Computed values

reaction Co(CH₂CHCH₂)* + H* → Co* + CH₃CHCH₂* on Co/Si-terminated CoSi₂(110) by rev-vdW-DF2 (remark: the saddle is only one stage's, and another may be higher; DFT didn't follow the whole path) -> Co–C distance in the transition state, breaking bond 2.06 Å, C···H distance in the TS geometry (bond making) 1.54 Å, abs(ν_imag) at the TS, rigid slab 759 cm-1, net atomic Bader charges summed over the adsorbate in the transition state -0.31 e, change in forward activation energy on including zero-point energy -0.02 eV
Co(tmeda)(C₂H₅)Cl* + H* → Co(tmeda)Cl* + C₂H₆* on Co(0001), tmeda: tetramethylethylenediamine by rev-vdW-DF2 (remark: the barrier may be far too high, as the path may not begin at the reactant's lowest pose; further bonds break past the saddle) -> Co–C distance in the transition state, breaking bond 2.04 Å, C···H distance in the TS geometry (bond making) 1.46 Å, abs(ν_imag) at the TS, rigid slab 678 cm-1, net atomic Bader charges summed over the adsorbate in the transition state 0.10 e, change in forward activation energy on including zero-point energy 0.07 eV